Simulation summary

* manganese(II) oxide [P6_3/mmc], start: HSE06: spin-polarised G₀W₀@HSE06 (with PBE+U's spin-orbit coupling added) HSE06+G0W0 band gap with spin-orbit coupling 2.83 eV, CBM spin splitting (G0W0+SOC, HSE06 starting point) 0.00 eV, HSE06+G0W0+SOC energy of the lowest empty d level relative to the conduction band minimum 2.91 eV